With GFN1-xTB (tight binding), we obtain for ordered InP0.8As0.2 [Imm2] a θ_D from elastic constants of 244.3 K.
With PBEsol, we obtain for SrB2Te4 [Cccm] a θ_D from elastic constants of 204.3 K.